Computed values

* gold (No. 166): AM05 (remark: doubtful) E − E_fcc 0.44 meV per atom
* Sr (Im-3m): HSE06 (remark: doubtful: it includes the strain energy of another functional's geometry) E − E_fcc 29.37 meV per atom
* hexagonal close-packed aluminium: HSE06 (remark: doubtful: it includes the strain energy of another functional's geometry) E − E_fcc 40.79 meV per atom
* platinum (No. 166): rSCAN (remark: doubtful: it includes the strain energy of another functional's geometry) E − E_fcc 42.38 meV per atom
* dhcp Pd (P63/mmc): MEAM (force field) E − E_fcc 10.16 meV per atom
* hcp elemental lead, C2/m before relaxation: LDA (remark: doubtful) E − E_fcc 4.33 meV per atom